Calculated properties

Crystal & Symmetry & System & Method & Remark & Result & expt. \\
\hline
YAlGeO$_{5}$ & Pbam & - & BEEF-vdW & - & computed largest energy gap near the Fermi level 4.278 eV; computed gap between the highest occupied and lowest unoccupied levels 4.278 eV & - \\
BaTiSe3 & P3m1 & As substituting for Se (9-fold site), 16.7% As & r2SCAN meta-GGA & doubtful & net spin magnetisation per cell 0.280 μB; largest single-site spin moment (m$_{max}$) 0.049 μB & - \\
Ti$_{3}$Ga & Pmmn & (001)-oriented surface, 10.2-Å-thick slab & r2SCAN meta-GGA & - & electronic density of states near the Fermi level (within about 0.2 eV) 0.890 states/eV per atom & - \\
BaYPd$_{2}$Ga$_{2}$ & P$\bar{3}$m1 & - & DFT (PBEsol) & - & minimum optical phonon frequency ω$_{min}$ at the Γ point (imaginary modes negative) 54.10 cm-1 & - \\
V$_{2}$ZnN & R$\bar{3}$m & v$_{Zn}^{0}$, 28-atom cell, chemical potentials of the pure elements & WC & doubtful: it includes the strain energy of another functional's geometry & energy of formation 2.4 eV & - \\
Sr4SiGeO8 & Pc & - & MS0 & doubtful: it includes the strain energy of another functional's geometry & E$_{form}$ -3.0 eV atom⁻¹ & - \\
L12 TiRh$_{3}$ & - & Au$_{Rh}$, substituted fraction x = 1/24 & r2SCAN+SOC & - & electronic density of states near the Fermi level (within about 0.4 eV) 0.798 states/eV per atom & - \\
La$_{2}$Ni$_{3}$ZnSi$_{4}$ & P$\bar{4}$m2 & V$_{Si}^{0}$ (site 3 of 3), 30-atom cell, chemical potentials of the pure elements & HSE06 hybrid DFT & doubtful: it includes the strain energy of another functional's geometry & energy of formation 2.4 eV & - \\
BaPdZnSb$_{2}$ & P4/nmm & - & PET-MAD-S 1.6 (machine-learned potential) & without LO-TO splitting & ω$_{max}$(Γ) 171 cm-1 & - \\
TaVPt6 & P4/mmm & neutral Pt-on-Ta antisite, 32-atom cell, from the pure elements & r2SCAN meta-GGA & - & energy of formation 2.2 eV & - \\
Mn2FeNi & I-4m2 & (100) surface, 5.2 Å film & SOGGA & doubtful & WF 4.5 eV & - \\
CuTa$_{2}$O$_{6}$ & Imm2 & (100)-oriented surface, 11.3-Å-thick slab & HSE06 hybrid DFT & - & magnetization M 0.1 μ_B/atom & - \\
TaNb$_{5}$W$_{2}$ & I4/mmm & (100)-oriented surface, 4.6-Å-thick slab & PET-MAD-S 1.6 (machine-learned potential) & - & E$_{surf}$ 2.6 J m-2 & - \\
ScZrRuCo & F$\bar{4}$3m & (110)-oriented surface, 8.9-Å-thick slab & r2SCAN meta-GGA & - & WF 4.1 eV & - \\
Np & P4/nmm & (100) surface, 9.1 Å film & HSE06 hybrid DFT & - & computed energy gap 0.0 eV & bulk Np (β, P4/nmm): band gap = 0 eV (metallic, no gap) \\
Hf$_{3}$Rh$_{2}$In$_{3}$ & P31m & Hf$_{Rh}^{0}$, cell size N$_{atoms}$ = 48 & r2SCAN-L & - & electronic density of states near the Fermi level (within about 0.4 eV) 0.528 states/eV per atom & - \\
HP-clinoenstatite MgSiO$_{3}$ & - & Pb$_{Si}$, 25% Pb doping & B3LYP & - & computed largest energy gap near the Fermi level 3.997 eV; computed gap between the highest occupied and lowest unoccupied levels 3.997 eV & undoped MgSiO3 (enstatite, Pbca): band gap = 8.8 eV (300 K, normal-incidence specular reflectance) \\
Ti$_{2}$VMo$_{2}$ & R$\bar{3}$m & (0001)-oriented surface, 13.5-Å-thick slab & r2SCAN meta-GGA & - & average nearest-neighbor distance ⟨d$_{NN}$⟩ 2.594 angstrom; geometric slab thickness excluding atomic radii 12.30 angstrom; minimum interatomic distance 2.507 angstrom & - \\
L10 MnAl & - & - & HISS & - & electronic density of states near the Fermi level (within about 0.4 eV) 0.340 states/eV per atom; spin polarization near E$_{F}$ -14.98 %; largest single-site spin moment (m$_{max}$) 4.305 μB & MnAl (τ, P4/mmm): ordered moment = 1.94 μB (for Mn) \\
Sr$_{3}$Ca$_{4}$Zn & P4/mmm & Ca$_{Sr}^{0}$ (site 1 of 2), 32-atom cell, chemical potentials of the pure elements & r2SCAN meta-GGA & - & energy of formation 0.0 eV & - \\
ScZr$_{5}$Rh$_{6}$ & Cmmm & - & DFT (PBEsol) & - & minimum optical phonon frequency ω$_{min}$ at the Γ point (imaginary modes negative) 58.01 cm-1 & - \\
L10 VIr & - & W$_{V}$, substituted fraction x = 1/16 & AM05 & - & electronic density of states near the Fermi level (within about 0.4 eV) 1.042 states/eV per atom & - \\
K$_{2}$LaO$_{6}$At & Fm$\bar{3}$m & - & HSE06 hybrid DFT & - & a-axis lattice constant 8.649 angstrom; density 5.370 g/cc; average nearest-neighbor distance ⟨d$_{NN}$⟩ 2.228 angstrom; minimum interatomic distance 1.971 angstrom & - \\
Ru$_{4}$CoAl$_{5}$ & P4/mmm & (110)-oriented surface, 4.2-Å-thick slab & PBEsol+DMFT & - & largest paramagnetic-state d-shell local moment at long times 0.858 μB; max. instantaneous d moment 1.553 μB; quasiparticle mass renormalisation 1.770 & - \\